First-principles data

In2Al5 (R-3m), +2.4% uniaxial strain along [11-20]
functional: PET-OMAD-S (machine-learned potential)
energy relative to the unstrained cell: 0.997 meV/atom
uniaxial stress, positive in tension: 0.688 GPa